[r²SCAN-D4//ωB97X-D3(BJ)] the gas-phase dissociation AsCl2(OiPr) → AsCl(OiPr) + Cl (remark: not checked against measurements): bond dissociation energy D_0 = 3.41 eV
[PBE0-D3(BJ)//ωB97X-D3(BJ)] gas-phase dissociation Ge(hmds)(OH) → Ge(OH) + hmds, hmds: bis(trimethylsilyl)amido (remark: not checked against measurements): bond dissociation energy D_0 = 3.81 eV